First-principles data

Na7O2Cl3 in I4/mmm by r2SCAN -> formation energy -1.72 eV atom⁻¹
ordered Rb0.2K0.8Cl in Pmmm by r2SCAN+rVV10 -> mean atomic volume 34.7 A^3/atom